First-principles data

monoclinic In3Al3As4P2 [Cm, monoclinic] | PET-OMAD-S (machine-learned potential) | bulk modulus: 64 GPa